First-principles data

PBE+U run on tetragonal sodium silver iron oxide NaAg2FeO3 [P42/mnm, no. 136] finished: cell length a = 9.801 Å, c-axis length = 4.235 Å
PBE+U run on EuW2Fe10 [Immm] finished: max. atomic spin moment ms = 6.700 μ_B
r2SCAN meta-GGA run on monoclinic NaLi3H8N4 [C2, no. 5], at 4.5 GPa (remark: without LO-TO splitting) finished: highest phonon wavenumber at q = 0 (without LO–TO splitting) = 3527 cm-1
Stillinger-Weber (force field) run on Cd3Hg2S3Se2 [R3m] finished: G_VRH = 30.06 GPa, aggregate Young's modulus Y (VRH) = 77.07 GPa, elastic constant C11 = 102.5 GPa, elastic constant C12 = 38.39 GPa, elastic constant C13 = 35.59 GPa, elastic constant C33 = 106.1 GPa
SevenNet-l3i5 (machine-learned potential) run on trigonal AuNiSn2 intermetallic [P3m1, no. 156] finished: formation energy from the elements = -0.23 eV/atom
Stillinger-Weber (force field) run on Zn3HgSeSTe2 [P3m1] finished: lowest optical phonon frequency at Γ (imaginary shown as negative) = 37.18 cm-1
PET-OMAD-S+D3(BJ) (machine-learned potential) run on B6AlSb7 [Cm], -2.4% uniaxial strain along [100] finished: strain energy per atom = 4.156 meV/atom, σ (uniaxial, tension positive) = -2.897 GPa
DFT (PBEsol) run on alpha-gallia [R-3c, no. 167], -1.5% uniaxial strain along [1-100] finished: strain energy per atom = 2.025 meV/atom, σ (uniaxial, tension positive) = -4.295 GPa
DFT (PBEsol) run on monoclinic Ni2GeSi [P21, no. 4], -1.6% biaxial strain in the (001) plane finished: longest Ni–neighbour distance in the first coordination sphere = 2.956 Å, out-of-plane strain normal to (001) = 2.672 %
r2SCAN meta-GGA run on rock-salt yttrium monosulfide [Fm-3m, no. 225], at 4.5 GPa finished: calculated band gap Eg = 0.00 eV; vs experimental value: YS (Fm-3m) at ambient pressure: band gap = 0 eV (a metal, no gap)
DFT (PBEsol) run on cubic titanium monocarbide [Fm-3m, no. 225], on the lattice of HfC finished: calculated band gap Eg = 0.00 eV
DFT-LDA run on PbGe7 [P3m1] finished: average DOS within approximately ±0.2 eV of the Fermi level = 0.147 states/eV per atom